crystal & symmetry & system & theory & remark & result & measured \\
\hline
CaCH$_{2}$Se$_{3}$Cl & C2/m, #12 & - & GGA-PBEsol & - & electronic DOS in a window of about ±0.4 eV centered on the Fermi energy 0.214 states/eV per atom & - \\
HfNbSi$_{2}$ & Pmc2$_{1}$, #26 & - & PET-OMAD-S (machine-learned potential) & - & volume 15.9 Å^3/atom & - \\
As$_{2}$In$_{5}$Sb$_{3}$ & I$\bar{4}$m2, #119 & - & vdW-DF2 & - & volume 37.6 Å^3/atom & - \\
InGa3As3P & Amm2 & - & GFN1-xTB (tight binding) & - & volume 24.0 Å^3/atom & - \\
Ge2Ga2Te5 & P-3m1 & -1.5% biaxial strain in the (0001) plane & GGA-PBEsol & - & calculated bandgap 0.00 eV & - \\
CdAs$_{2}$O$_{6}$ (cadmium metaarsenate) & P$\bar{3}$1m, #162 & - & MACE-MPA-0 (machine-learned potential) & - & elastic tensor component C$_{44}$ 39.43 GPa; isotropic Poisson ratio (VRH) 0.303; longitudinal wave velocity of the polycrystalline aggregate 6.127 km/s; polycrystalline transverse sound velocity 3.256 km/s; Θ$_{D}$ (elastic) 477.4 K & - \\
CoTe2 & P63/mmc & - & r²SCAN & doubtful: it includes the strain energy of another functional's geometry & ΔE$_{f}$ 0.00 eV per atom & CoTe2 (Pnnm): formation enthalpy = -19.5 kcal/mol (measured at 603-723 K, corrected to 298 K with estimated heat capacity change, emf cell) \\
AlGa$_{7}$P$_{6}$Sb$_{2}$ & Pm, #6 & -3% (001) biaxial strain & MACE-MPA-0 (machine-learned potential) & - & total energy per atom referenced to zero strain 15.53 meV per atom; average in-plane normal stress (+ tensile, − compressive) -3.643 GPa & - \\
beta-diindium triselenide & R$\bar{3}$m, #166 & +3% (0001) biaxial strain & PBE+D3(BJ) & - & lattice strain perpendicular to the (0001) planes -3.272 % & - \\
Fe$_{4}$MnV & P$\bar{6}$m2, #187 & (0001) plane strained biaxially by +3%, remaining dimensions unchanged & rev-vdW-DF2 & doubtful: the average over energy may be far from the value at the Fermi level itself, and can even change the other way & electronic DOS in a window of about ±0.4 eV centered on the Fermi energy 1.348 states/eV per atom; spin polarisation of the electronic states near the Fermi level -3.05 % & - \\
elpasolite cesium lithium yttrium chloride & Fm$\bar{3}$m, #225 & (110) plane strained biaxially by +1%, remaining dimensions unchanged & GGA-PBE & - & total energy per atom referenced to zero strain 0.656 meV per atom; average in-plane normal stress (+ tensile, − compressive) 0.430 GPa & - \\
C$_{3}$Ta$_{2}$V & C2/c, #15 & +3.38% shear deformation between [100] and [010] & GGA-PBEsol & - & electronic DOS in a window of about ±0.4 eV centered on the Fermi energy 0.431 states/eV per atom; total energy per atom referenced to zero strain 7.544 meV per atom; τ$_{shear}$ 6.891 GPa & - \\
As$_{3}$ReTa & Cm, #8 & - & GGA-PBE & - & electronic DOS in a window of about ±0.2 eV centered on the Fermi energy 0.362 states/eV per atom & - \\
Se$_{10}$SnTa$_{4}$ & R3m, #160 & - & LDA & doubtful: it includes the strain energy of another functional's geometry & ΔE$_{f}$ -0.64 eV per atom & - \\
Ge$_{2}$NbSn & P3m1, #156 & - & PET-OMAD-S (machine-learned potential) & - & bulk modulus B$_{0}$ 59 GPa & - \\
SnGa2Ti2Ge & P4mm, No. 99 & -1.2% biaxial strain in the (001) plane & GGA-PBEsol & - & electronic DOS in a window of about ±0.2 eV centered on the Fermi energy 0.598 states/eV per atom; total energy per atom referenced to zero strain 2.850 meV per atom; average in-plane normal stress (+ tensile, − compressive) -2.327 GPa & - \\